Calculated properties

According to ωB97M-V//ωB97X-D3(BJ), gaseous NiCp⁻ (anion of: (cyclopentadienyl)nickel) (remark: a ground state's spin is unsure) has a ground-state spin multiplicity of 3.
According to DFT (LDA), a (110) superlattice of perovskite SrTiO3 and CaTiO3 (1 and 1 cation planes in turn, stress-free, space group P42mc, pseudocubic axes a ≤ b) (remark: the same calculation in r2SCAN+rVV10 missed its lab check; the cell is polar, so this may be a frozen ferroelectric's response; omits the quantum motion that keeps real SrTiO3 non-polar) has a soft-mode frequency along a of 106 cm-1, a soft-mode frequency along b of 106 cm-1, a soft-mode frequency along c of 101 cm-1, a soft-mode share of the ionic permittivity along a of 0.41, a soft-mode share of the ionic permittivity along b of 0.41 and a soft-mode share of the ionic permittivity along c of 0.36.